{"compound": "Si(100)-(2×1), with one H on each dimer atom", "system": "Cl atom (in Cl3Ga; bonded to Ga; one of 2 alike) of reacted GaCl3 (inserted into a surface Si-Si bond), coverage 0.85 per nm²", "method": "r2SCAN ΔSCF on r2SCAN+rVV10 geometries", "remark": "its lab check passed, but had no case like this; other products may be lower", "core-level Cl 2p3/2 binding energy (from the vacuum level of the adsorbate-free surface, calibrated to one measured line) [eV]": 203.11}
{"compound": "amorphous SiO2 surface at a coverage of 4.1 OH per nm²", "system": "Cl atom (in C3H8ClOSi; bonded to Si; accepting an H bond from O) of the adsorbed product of the step O-Si(nPr)Cl2* + H2O → O-Si(nPr)Cl(OH)* + HCl (earlier: Si(nPr)Cl3 binds at O-H and loses Cl as HCl), areal coverage of 0.69 per square nanometer", "method": "PBEsol ΔSCF on r2SCAN+rVV10 geometries", "remark": "its lab check passed, but had no case like this; one small patch, and a learned potential made the glass; the surface is metastable, as it has a lower form; the product may have lower forms", "core-level Cl 2p3/2 binding energy (from the vacuum level of the adsorbate-free surface, calibrated to one measured line) [eV]": 205.52}